crystal & system & method & remark & infrared band strength per cell, summed over the two in-plane axes [km/mol] \\
\hline
SiO$_{2}$(101) (α-cristobalite, 4.9 single silanols/nm²) & band of the bend of OH bonded to Hf and Si (mixed with the Si-O stretch of OH bonded to Si; one mode per cell) at the reacting site after the step O-Hf(OMe)3* → O-HfH(OMe)2* + H2C=O (earlier: Hf(OMe)4 monomer binds at O-H and loses OMe as MeOH), 1.6 nm² cell & PBEsol & not checked against measurements; another conformer than in r2SCAN+rVV10; the product may have lower forms; rough, from few k-points & 170 \\